Computed values

r²SCAN run on La2IrSi [Pmn21, no. 31] finished: total magnetic moment per atom = 0.00 μ_B/atom
r²SCAN run on RbAgZn2Se3 [P42/mmc] finished: total magnetic moment per atom = 0.00 μ_B/atom